DFT results

GGA-PBEsol run on Co8MnAl3Ga4 (Pm-3m) finished: D(E) averaged from about 0.4 eV below to about 0.4 eV above E_F = 0.559 states/eV per atom, spin polarization around the Fermi energy = 33.85 %, Hill shear modulus = 92.32 GPa, Young's modulus E in the Hill approximation = 240.1 GPa, highest Gamma-point phonon wavenumber of the calculated cell = 358.1 1/cm, highest spin magnetic moment among all atomic sites = 2.983 Bohr magnetons
HSE06 run on Sc4PSe2S (P2/m) finished: D(E) averaged from about 0.4 eV below to about 0.4 eV above E_F = 0.360 states/eV per atom
GGA-PBEsol run on Mg2Tl (P31m) finished: D(E) averaged from about 0.4 eV below to about 0.4 eV above E_F = 0.370 states/eV per atom
GGA-PBEsol run on LaPt4Si (Cmmm) finished: D(E) averaged from about 0.4 eV below to about 0.4 eV above E_F = 0.413 states/eV per atom
GGA-PBEsol run on In4NAs2Sb (R3m), neutral Sb-on-In antisite defect (Sb(In)) (next to 1 As and 3 N), 32-atom supercell finished: D(E) averaged from about 0.4 eV below to about 0.4 eV above E_F = 0.165 states/eV per atom
OFR2 run on Pd10Pb2BiSb (I4/mmm) finished: D(E) averaged from about 0.4 eV below to about 0.4 eV above E_F = 0.395 states/eV per atom
HSE06 run on ScMnAsO (P4/nmm), neutral Mn vacancy defect (v(Mn)), 32-atom supercell finished: D(E) averaged from about 0.4 eV below to about 0.4 eV above E_F = 0.178 states/eV per atom, spin polarization around the Fermi energy = 30.12 %, highest spin magnetic moment among all atomic sites = 4.238 Bohr magnetons
r²SCAN run on NaCl-type NpN, neutral Np vacancy defect (v(Np)), 32-atom supercell finished: D(E) averaged from about 0.4 eV below to about 0.4 eV above E_F = 1.150 states/eV per atom, spin polarization around the Fermi energy = 62.58 %, highest spin magnetic moment among all atomic sites = 3.329 Bohr magnetons
HSEsol run on Sc4Ru2GaSn (R-3m), neutral Sc vacancy defect (v(Sc)) (next to 1 Ga, 4 Ru, 6 Sc and 3 Sn), 32-atom supercell finished: D(E) averaged from about 0.4 eV below to about 0.4 eV above E_F = 0.432 states/eV per atom
r2SCAN+SOC run on CaRu4Sn6 (I-42m), Ga dopant on a Sn site (Ga(Sn)) (site 1 of 2), 1 out of 18 finished: D(E) averaged from about 0.4 eV below to about 0.4 eV above E_F = 0.706 states/eV per atom
r²SCAN run on CoPt₃ (Pm3̄m), sodium-on-cobalt substitution, 1 of 8 replaced finished: D(E) averaged from about 0.4 eV below to about 0.4 eV above E_F = 0.802 states/eV per atom, spin polarization around the Fermi energy = -17.74 %, M_tot per cell = 20.06 Bohr magnetons, highest spin magnetic moment among all atomic sites = 2.286 Bohr magnetons
BEEF-vdW run on NiHg4 (Im-3m), neutral Ni vacancy defect (v(Ni)), 25-atom supercell finished: D(E) averaged from about 0.4 eV below to about 0.4 eV above E_F = 0.384 states/eV per atom
GAM run on Ag3Cu2Al (P3m1), neutral Al-on-Cu antisite defect (Al(Cu)) (site 2 of 2), 24-atom supercell finished: D(E) averaged from about 0.4 eV below to about 0.4 eV above E_F = 0.293 states/eV per atom
r2SCAN+D3(BJ)+SOC run on ordered Hf0.25Zr0.5Ti0.25N (P4mm), Mo dopant on a Zr site (Mo(Zr)) (site 1 of 2), 1 out of 8 finished: D(E) averaged from about 0.4 eV below to about 0.4 eV above E_F = 0.359 states/eV per atom
GGA-PBEsol run on Ta2NbMoB4 (Amm2), neutral interstitial H (H(i)), 24-atom supercell finished: D(E) averaged from about 0.4 eV below to about 0.4 eV above E_F = 0.322 states/eV per atom
optPBE-vdW run on YbBi2O4Cl (P4/mmm), neutral Yb vacancy defect (v(Yb)), 32-atom supercell finished: D(E) averaged from about 0.4 eV below to about 0.4 eV above E_F = 0.714 states/eV per atom